First-principles data

| Formula | Space group | Case | Functional | Remark | Result | lab value |
|---|---|---|---|---|---|---|
| orthorhombic WMoTe4 | No. 51 | two-dimensional (2D) nanosheet, 3 monolayers | HSE06@PBE | - | IP 4.78 eV | - |
| Fe3Sn | P63/mmc | (0001) surface, 8.5 Å film | r²SCAN | doubtful: it includes the strain energy of another functional's geometry | E_surf 1.41 J/m² | - |
| rhombohedral MgAl | No. 166 | (10-10) surface plane, 6.2 Å thick film | MS2 | - | calculated energy band gap 0.00 eV | bulk MgAl (phase not stated): band gap = 0 eV (metallic, no gap) |
| trigonal WMo3S6Se2 | No. 156 | neutral molybdenum vacancy (site 1 of 3), 36-site supercell, all Δμ = 0 relative to the elemental phases | PBE | doubtful: it includes the strain energy of another functional's geometry | E_form 6.64 eV | - |
| Sc9B3InSn2 | P-3m1 | - | PBEsol | - | E_f -0.57 eV per atom | - |
| monoclinic In5P2As2Sb | No. 8 | neutral indium vacancy (site 5 of 5), cell size N_atoms = 30 | LDA | doubtful: the moment doesn't fit the electron count, so bands are partly filled on this k-mesh | total magnetization of the cell 0.555 μ_B; largest local magnetic moment (spin contribution) 0.073 μ_B | - |
| monoclinic Ta3Nb3PN5 | No. 5 | - | PET-OMAD-S (machine-learned potential) | - | E_f -1.10 eV per atom | - |
| LiNbSO | Pmm2 | - | PBE | - | lattice parameter along the a axis 3.218 angstrom; b-axis lattice constant 3.713 angstrom; lattice parameter c 5.153 angstrom | - |
| monoclinic PtCu3 | No. 12 | - | r²SCAN+rVV10 | - | density of electronic states g(E) within roughly 0.2 eV on either side of the Fermi level 0.338 states/eV per atom; mean magnitude of the group velocity on the Fermi surface 7.164 10⁵ m/s | - |
| rhombohedral Li4CaMgSi2 | No. 160 | (11-20) surface plane, 9.0 Å thick film | PBEsol | - | IP 3.45 eV | - |
| orthorhombic Th3Co3SnPb2 | No. 38 | - | r²SCAN | - | E_f -0.31 eV per atom | - |
| tetragonal LiSbTe2 | No. 113 | - | PBEsol | - | volume per atom 28.8 Å3/atom | - |
| cubic iron chromite | No. 227 | - | PBEsol | - | largest local magnetic moment (spin contribution) 3.014 μ_B | - |
| monoclinic Ge3SSeTe | No. 8 | neutral germanium on the selenium site, 24-site supercell, all Δμ = 0 relative to the elemental phases | PBEsol | - | E_form 1.52 eV | - |
| orthorhombic Hf2TiN3 | No. 71 | (001) surface plane, 4.7 Å thick film | PBE | - | average distance from each atom to its closest neighbor 2.165 angstrom; film thickness (nucleus to nucleus) 3.015 angstrom; shortest nearest-neighbor distance 2.146 angstrom | - |
| rhombohedral tungsten ditelluride | No. 160 | - | LDA | - | harmonic mean of the directional hole effective masses 1.080 m₀ | - |
| double perovskite Ba2CaOsO6 | - | - | LDA | doubtful | density of electronic states g(E) within roughly 0.4 eV on either side of the Fermi level 0.537 states/eV per atom | - |
| monoclinic GeSi3O8 | No. 12 | - | PBE | - | lattice parameter along the a axis 8.580 angstrom; b-axis lattice constant 5.494 angstrom; lattice parameter c 4.302 angstrom; interaxial angle β in the conventional cell 90.49 degrees | - |
| zinc-blende ZnO | - | neutral oxygen vacancy, cell size N_atoms = 32 | PBE0@PBE | - | calculated largest Eg near the Fermi energy 3.326 eV; calculated E_LUMO − E_HOMO 3.326 eV | undoped ZnO (zinc blende, F-43m): band gap = 3.27 eV |
| monoclinic BiSb3Te6 | No. 8 | cadmium on the antimony site (site 3 of 3), site fraction 1/9 | PBE+D3(BJ) | - | lattice parameter along the a axis 7.412 angstrom; b-axis lattice constant 4.287 angstrom; lattice parameter c 20.08 angstrom; mean dopant–neighbour distance over the 6 closest atoms 3.049 angstrom; relative change in volume per atom -1.277 % | - |
| L11 PtCu | No. 166 | (11-20) surface plane, 8.2 Å thick film | PBE | - | work function 4.91 eV | - |
| monoclinic InGa4P3As2 | No. 8 | (010) surface plane, 4.0 Å thick film | HSE06@PBE | - | calculated energy band gap 2.39 eV | - |
| Ba3GaN3 | - | (0001) film, about 8 Å thick (on the ordered crystal's own axes), with Al for the outermost Ga | r²SCAN | - | EA 2.02 eV | - |
| tetragonal CuPN2 | No. 122 | (110) surface plane, 7.7 Å thick film | PBE+D4 | - | IP 5.62 eV | - |
| rhombohedral BaFe2HfO6 | No. 146 | cobalt on the iron site (6-fold site), site fraction 1/6 | PBE | - | total magnetization of the cell 1.003 μ_B; largest local magnetic moment (spin contribution) 3.731 μ_B | - |
| monoclinic Si2GeO6 | No. 5 | neutral silicon vacancy, cell size N_atoms = 36 | HSE06@PBE | - | calculated largest Eg near the Fermi energy 2.466 eV; calculated E_LUMO − E_HOMO 1.327 eV; total magnetization of the cell 2 μ_B; largest local magnetic moment (spin contribution) 0.487 μ_B | - |
| pyrite copper ditelluride | - | neutral copper on the tellurium site, cell size N_atoms = 24 | r²SCAN | - | density of electronic states g(E) within roughly 0.4 eV on either side of the Fermi level 0.526 states/eV per atom | - |
| WC-type tantalum carbide | - | - | LDA | - | density of electronic states g(E) within roughly 0.4 eV on either side of the Fermi level 0.719 states/eV per atom | - |
| trigonal HfSTe | No. 156 | two-dimensional (2D) nanosheet, 4 monolayers | rev-vdW-DF2 | - | density of electronic states g(E) within roughly 0.2 eV on either side of the Fermi level 0.134 states/eV per atom | - |
| monoclinic NbWTi2O8 | No. 6 | - | LDA | - | density of electronic states g(E) within roughly 0.4 eV on either side of the Fermi level 0.424 states/eV per atom | - |
| monoclinic GaAl3PAs3 | No. 8 | (010) surface plane, 8.0 Å thick film | HSE06@PBE | - | calculated Eg (direct) 2.210 eV | - |
| hexagonal LaNi4Al | No. 187 | - | PET-OMat-S (machine-learned potential) | - | volume per atom 14.9 Å3/atom | - |